cubic ordered Mg0.25Zn0.75S [P-43m], neutral V_Zn by r²SCAN => ΔM_tot per vacancy 1.98 μB
MgNbN2 [P63/mmc], neutral N vacancy by r²SCAN => ΔM_tot per vacancy 1.53 μB